Simulation summary

DFT-PBEsol predicts that PbGeGa2F10 (C2, monoclinic) (remark: doubtful: the cell and its end members may not have kept one structure) has an energy of mixing from PbGaF5 and GeGaF5 in the C2/c structure of 12.04 meV/atom.